Computed values

With PET-OMat-S+D3(BJ) (machine-learned potential), we obtain for ScSb<sub>3</sub>Se<sub>4</sub>Te<sub>2</sub> (Cm, No. 8) (uniaxial [010] strain of -3%) a volume of 27.4 Å³/atom.
Calculations on MgLi<sub>3</sub>Ir<sub>8</sub>Ge<sub>4</sub> (I4/mmm, No. 139) with PET-OMAD-S (machine-learned potential) yield a volume of 13.2 Å³/atom.